First-principles data

When the (001) surface of BiAlO3 in Pcca (14.7 Å film) is calculated with DFT-HSE06, the IP is 6.2 eV.
We ran r2SCAN+rVV10 on the (11-20) surface plane of RbCoBiCl6 in P312, #149 (10.0 Å slab) and found that its IP is 6.1 eV.
When the (100) surface plane of Cd5STe4 in I-4m2, #119 (4.5 Å slab) is calculated with DFT-r2SCAN, the IP is 5.6 eV.
When a sheet of CdBr2 in R-3m (4 layers) is calculated with HSE06+D3, the IP is 8.1 eV.